First-principles data

When Bi substituting for Ti in Ruddlesden–Popper Sr3Ti2O7 (I4/mmm) (1 in 8) is calculated with ωB97X (remark: doubtful), the net magnetic moment of the simulation cell (spin only) is 0.500 μB and the highest spin moment of any atom is 0.127 μB.
We ran DFT-r2SCAN on chromium substituting for indium (Cr_In) in InPd3 (Pm-3m, No. 221) (1 in every 8 substituted) (remark: doubtful) and found that its net magnetic moment of the simulation cell (spin only) is 2.682 μB.
We ran r²SCAN+rVV10 on iron substituting for mercury (Fe_Hg) in zinc-blende HgSe (1 in every 27 substituted) (remark: doubtful: the moment doesn't fit the electron count, so bands are partly filled on this k-mesh) and found that its net magnetic moment of the simulation cell (spin only) is 4.25 μB and its highest spin moment of any atom is 3.507 μB.
We ran DFT-PBEsol on tungsten substituting for tantalum (W_Ta) in TaCu2LiSe4 (P-42m, No. 111) (1 in every 4 substituted) and found that its net magnetic moment of the simulation cell (spin only) is 0.999 μB and its highest spin moment of any atom is 0.499 μB.
When cadmium substituting for indium (Cd_In) (site 2 of 5) in GaIn5P3As3 (Pm, No. 6) (1 in every 10 substituted) is calculated with r²SCAN+rVV10 (remark: doubtful), the net magnetic moment of the simulation cell (spin only) is 0.394 μB and the highest spin moment of any atom is 0.066 μB.
We ran DFT-PBEsol on S substituting for Cl (next to 1 Mg and 2 Mn) in a sheet of Mg2MnCl6 (1 in 18) and found that its net magnetic moment of the simulation cell (spin only) is 14 μB and its highest spin moment of any atom is 4.419 μB.
We ran TASK on a neutral magnesium self-interstitial (Mg_i) in Mg2CaS3 (P-3m1, No. 164) (calculated in a cell of 24 atoms) (remark: doubtful: the moment doesn't fit the electron count, so bands are partly filled on this k-mesh) and found that its net magnetic moment of the simulation cell (spin only) is 1.889 μB and its highest spin moment of any atom is 0.151 μB.
We ran r²SCAN+D4 on a neutral calcium vacancy defect (v_Ca) in CaSiN2 (I-42d, No. 122) (calculated in a cell of 64 atoms) and found that its net magnetic moment of the simulation cell (spin only) is 2 μB and its highest spin moment of any atom is 0.154 μB.
We ran r²SCAN+D3(BJ) on a neutral lanthanum vacancy defect (v_La) in LaF2I (R-3m, No. 166) (calculated in a cell of 32 atoms) and found that its net magnetic moment of the simulation cell (spin only) is 1 μB and its highest spin moment of any atom is 0.220 μB.
When cadmium substituting for iron (Cd_Fe) in FeCuI4 (C2, No. 5) (1 in every 6 substituted) is calculated with DFT-PBEsol (remark: doubtful: the moment doesn't fit the electron count, so bands are partly filled on this k-mesh), the net magnetic moment of the simulation cell (spin only) is 4.178 μB and the highest spin moment of any atom is 3.426 μB.
When magnesium substituting for silicon (Mg_Si) (6-fold site) in cubic Si3N4 (with 16.7% magnesium) is calculated with DFT-r2SCAN, the net magnetic moment of the simulation cell (spin only) is 2 μB and the highest spin moment of any atom is 0.272 μB.
We ran PBEsol+SOC on a neutral iron vacancy defect (v_Fe) in Fe2SrBa3O9 (P-3m1, No. 164) (calculated in a cell of 45 atoms) (remark: not the ground state) and found that its net magnetic moment of the simulation cell (spin only) is 19.99 μB, its highest spin moment of any atom is 2.249 μB and its maximum absolute site-resolved orbital moment m_orb is 0.006 μB.
We ran r²SCAN+D3(BJ) on beryllium substituting for tellurium (Be_Te) in β-TeO3 (1 in every 8 substituted) and found that its net magnetic moment of the simulation cell (spin only) is 4 μB and its highest spin moment of any atom is 0.541 μB.
When Au substituting for Pd (site 1 of 4) in CoPdNi (P3m1) (25% Au) is calculated with BEEF-vdW (remark: doubtful), the net magnetic moment of the simulation cell (spin only) is 10.45 μB.
We ran DFT-HSE06 on tin substituting for vanadium (Sn_V) in V2MgO4 (I41/amd, No. 141) (1 in every 8 substituted) (remark: not the ground state) and found that its net magnetic moment of the simulation cell (spin only) is 15 μB and its highest spin moment of any atom is 2.096 μB.
We ran r²SCAN+rVV10 on a neutral silicon vacancy defect (v_Si) in IrTiLiSi (F-43m, No. 216) (calculated in a cell of 64 atoms) and found that its net magnetic moment of the simulation cell (spin only) is 2 μB and its highest spin moment of any atom is 0.148 μB.
We ran DFT-HSE06 on a neutral In interstitial in Mo3InS3 (P63/m) (28-atom cell) (remark: doubtful) and found that its net magnetic moment of the simulation cell (spin only) is 0.000 μB and its highest spin moment of any atom is 0.098 μB.
We ran DFT-r2SCAN on lithium substituting for nickel (Li_Ni) in WNiO4 (P2/c, No. 13) (1 in every 4 substituted) (remark: not the ground state; doubtful: two programs disagree under PBEsol) and found that its net magnetic moment of the simulation cell (spin only) is 5 μB.
When AlGa6CN6 (C2221, No. 20) (dopants on mutually distant sites) is calculated with DFT-PBEsol (remark: doubtful: the moment doesn't fit the electron count, so bands are partly filled on this k-mesh), the net magnetic moment of the simulation cell (spin only) is 1.234 μB and the highest spin moment of any atom is 0.213 μB.
When a neutral potassium vacancy defect (v_K) (11-fold site) in NbK7As4 (Pmn21, No. 31) (calculated in a cell of 24 atoms) is calculated with DFT-PBEsol, the net magnetic moment of the simulation cell (spin only) is 1 μB and the highest spin moment of any atom is 0.090 μB.
When a neutral cesium vacancy defect (v_Cs) in AuCs2As (Cmcm, No. 63) (calculated in a cell of 32 atoms) is calculated with DFT-r2SCAN (remark: doubtful: the moment doesn't fit the electron count, so bands are partly filled on this k-mesh), the net magnetic moment of the simulation cell (spin only) is 0.750 μB and the highest spin moment of any atom is 0.080 μB.
We ran r²SCAN+D3(BJ)-ATM on a neutral zinc vacancy defect (v_Zn) (site 1 of 3) in ZnCdSe2 (C2, No. 5) (calculated in a cell of 36 atoms) (remark: doubtful: the moment doesn't fit the electron count, so bands are partly filled on this k-mesh) and found that its net magnetic moment of the simulation cell (spin only) is 1.087 μB and its highest spin moment of any atom is 0.187 μB.
When sulfur substituting for oxygen (S_O) (next to 3 Cr and 2 Mg) in CaTi2O4-type Cr2MgO4 (1 in every 24 substituted) is calculated with DFT-r2SCAN (remark: not the ground state), the net magnetic moment of the simulation cell (spin only) is 36 μB and the highest spin moment of any atom is 2.581 μB.
When iron substituting for gallium (Fe_Ga) in TlSe-type GaInTe2 (1 in every 8 substituted) is calculated with DFT (LDA) (remark: doubtful: the moment doesn't fit the electron count, so bands are partly filled on this k-mesh), the net magnetic moment of the simulation cell (spin only) is 4.673 μB and the highest spin moment of any atom is 3.141 μB.